First-principles data

* lone chromium (Cr) atom on free-standing pristine monolayer 1H-WSe2, lattice stretched 6% in both in-plane directions, TS for passing through the sheet: r2SCAN+rVV10 (remark: the top is a crossing of two electronic states) distance from the sheet's mid-plane 1.45 Å, Bader charge of Cr 0.74 e, atomic moment of chromium by Hirshfeld analysis 3.30 μ_B, net spin moment 2 μ_B, d_min(Cr–Se) 2.32 Å, d_min(Cr–W) 2.62 Å
* single Na atom on free-standing monolayer 1H-MoSe2 with a V_MoSe6 vacancy complex (one Mo and its six Se neighbours missing), adatom at its binding site: r2SCAN+rVV10 (remark: this method missed its lab check) distance from the sheet's mid-plane 1.73 Å
* one N atom on free-standing monolayer h-BN with a divacancy, where it comes down on the surface: r2SCAN+rVV10 (remark: bonds of the sheet break open) distance from the midplane of the sheet 0.25 Å, Bader charge on N -1.59 e, magnetic moment in the PAW sphere of N 0.61 μ_B, distance from the guest N to the nearest B atom in the sheet 1.40 Å, maximum displacement d_max of any atom in the sheet 0.49 Å, total magnetic moment 1 μ_B
* single Hf atom on freestanding 1H-MoSe2 monolayer with two adjacent Se column vacancies (four Se atoms missing), TS for passing through the sheet: r2SCAN+rVV10 distance from the sheet's mid-plane 1.73 Å, Bader charge of Hf 1.27 e, atomic moment of hafnium by Hirshfeld analysis 0.02 μ_B, net spin moment 0.0 μ_B, d_min(Hf–Mo) 2.60 Å, d_min(Hf–Se) 2.69 Å